Crystal  Symmetry  System  Method  Remark  Result
BaScTe₃  C2/m  -  WC  -  hole eff. mass (directional harmonic avg.) 0.898 mₑ
K₂N₂F  P-1  carbon-for-nitrogen substitution (C_N), 1 out of 14  PET-MAD-S 1.6 (machine-learned potential)  -  energy of substitution -0.47 eV
orthorhombic CuGeO₃  -  phosphorus-for-oxygen substitution (P_O) (3-fold site), 1 out of 24  r2SCAN+D3(BJ)  not the ground state  largest local magnetic moment (spin contribution) 0.716 μB
HfTi₂GeO₈  Pmm2  -  r2SCAN  -  lattice parameter a 3.792 Å; length of lattice vector b 3.799 Å; c lattice constant 9.866 Å
NbPd₅Ag₂  I4/mmm  indium-for-palladium substitution (In_Pd) (next to 4 Ag, 2 Nb and 6 Pd), 1 out of 20  HSEsol  -  N(E) within ~0.4 eV of EF 0.353 states/eV per atom
TiNb₂Ru₃(10-10) surface  P-3m1  film thickness 15.2 Å  PBEsol  doubtful: the cells may differ in a second way, such as a distortion that only some of them made, so their differences needn't come from the stated change  work function 3.92 eV
GaAlNP  Cm  S substituting for P (site 2 of 3), 1 in 9  HSE06  -  calculated widest gap in the density of states around EF 0.915 eV; calculated HOMO-LUMO gap 0.000 eV
Mg₂HgS₃  Fdd2  antimony-for-mercury substitution (Sb_Hg), 1 out of 4  HISS  -  calculated widest gap in the density of states around EF 1.595 eV; calculated HOMO-LUMO gap 1.595 eV; net spin magnetisation per cell 1 μB; largest local magnetic moment (spin contribution) 0.320 μB